{"formula": "MoSn2S4Se2", "sg": "C2/m", "case": "+2% biaxial strain in the (001) plane, other dimensions held", "xc": "r2SCAN+rVV10", "magnetic moment per atom [Bohr magnetons per atom]": 0.22}
{"formula": "SrOsFeSe6", "sg": "P-31m", "xc": "DFT-PBEsol", "remark": "not the ground state; doubtful: the cells may differ in a second way, such as a distortion that only some of them made, so their differences needn't come from the stated change", "magnetic moment per atom [Bohr magnetons per atom]": 0.12}
{"formula": "Bi3RuSc2O9", "sg": "P-3m1", "xc": "DFT-PBEsol", "magnetic moment per atom [Bohr magnetons per atom]": 0.08}
{"formula": "Na3CrI6", "sg": "P-31c", "xc": "DFT (LDA)", "magnetic moment per atom [Bohr magnetons per atom]": 0.30}
{"formula": "Mn2Pd4InAs", "sg": "R-3m", "case": "on the lattice of Mn2Pd4InSb", "xc": "DFT-PBEsol", "magnetic moment per atom [Bohr magnetons per atom]": 1.07}
{"formula": "Fe2Pd7", "sg": "P-31m", "case": "on the lattice of Fe2Ni7", "xc": "OFR2", "magnetic moment per atom [Bohr magnetons per atom]": 0.83}
{"formula": "IrMn", "sg": "P4/mmm", "case": "+0.5% biaxial strain in the (001) plane", "xc": "PBEsol+SOC", "magnetic moment per atom [Bohr magnetons per atom]": 0.00}
{"formula": "H4FeO2Br2", "sg": "C2/m", "case": "spins 90° spiral", "xc": "DFT-PBEsol", "magnetic moment per atom [Bohr magnetons per atom]": 0.00}